Simulation summary

AsP (C2/m); MS-B86bl (remark: doubtful: it relaxed to a cell whose proportions differ from the given one's by over 8%); electronic DOS in a window of about ±0.2 eV centered on the Fermi energy: 0.156 states/eV per atom; mean Fermi speed: 5.663 10⁵ m/s
Cu2GeSTe2 (Imm2), +2.25% shear deformation between [100] and [010]; r2SCAN+SOC; electronic DOS in a window of about ±0.2 eV centered on the Fermi energy: 0.234 states/eV per atom